Simulation summary

[DFT-HSE06] wurtzite GaN (P63mc), O on N's site next to a vacancy of N, charge +1, spin 1/2, about Cs symmetry, nucleus: Ga with 2 N at 1.96 Å and 1 O at 2.10 Å, with the most spin (remark: the isotropic part lacks core polarization): principal value of A(⁶⁹Ga) closest to zero = 1746 MHz, intermediate-magnitude principal value of the ⁶⁹Ga hyperfine tensor = 1754 MHz, ⁶⁹Ga principal hyperfine coupling constant (largest in magnitude) = 1874 MHz
[DFT-HSE06] beta-Ga2O3, K_Ga defect, charge -1, spin 1/2, on the Ga site with 6 O at a mean 2.00 Å, about C1 symmetry, nucleus: Ga with 6 O at 1.93 to 2.08 Å, 3.26 Å from the atom with the most spin (remark: this charge is never the stable one; the isotropic part lacks core polarization): principal value of A(⁶⁹Ga) closest to zero = -11.3 MHz, intermediate-magnitude principal value of the ⁶⁹Ga hyperfine tensor = -12.4 MHz, ⁶⁹Ga principal hyperfine coupling constant (largest in magnitude) = -12.5 MHz
[DFT-HSE06] cubic GaAs, V_As-Si_As associate, charge +1, spin 1/2, about Cs symmetry, nucleus: Ga with 4 As at 2.45 to 2.47 Å, 4.02 Å from the atom with the most spin, mean of 2 alike (remark: this charge is never the stable one; the isotropic part lacks core polarization): principal value of A(⁶⁹Ga) closest to zero = 48.8 MHz, intermediate-magnitude principal value of the ⁶⁹Ga hyperfine tensor = 49.9 MHz, ⁶⁹Ga principal hyperfine coupling constant (largest in magnitude) = 61.8 MHz